Sc4As3Se(10-10) (space group P-6m2) by BEEF-vdW, on RPBE's structures -> E_ads(N) from BEEF-vdW 0.18 eV
tantalum phosphide(1 1 2) (space group I41md) by BEEF-vdW, on RPBE's structures -> E_ads(N) from BEEF-vdW -1.24 eV